{"formula": "monoclinic HfO2", "sg": "P21/c", "case": "F on O's site next to Ti on Hf's site, charge 0, spin 1/2, on the O site with 3 Hf at a mean 2.08 Å, about C1 symmetry, nucleus: O with 1 Ti at 2.10 Å and 3 Hf at 2.13 to 2.23 Å, 2.1 Å from the atom with the most spin", "xc": "r²SCAN on HSE06 geometries", "CQ(¹⁷O) [MHz]": -1.05, "local spin population from Voronoi analysis [electrons]": 0.016}